Computed values

With rev-vdW-DF2, we obtain for HCHO adsorbed on F-precovered Mo(110) with 10.7 F atoms per nm² (slab cell with a surface area of 1.12 nm²) (remark: the layer rearranges into a higher form than its reference, and a lower one may exist; the layer has a lower arrangement that the search missed) a minimum adsorbate–surface C–Mo distance of 2.31 Å, a minimum adsorbate–surface H–Mo distance of 2.05 Å, a minimum adsorbate–surface O–Mo distance of 2.08 Å, a r_max(C–H), adsorbate-internal bonds of 1.16 Å and an adsorbate C–O bond length of 1.42 Å.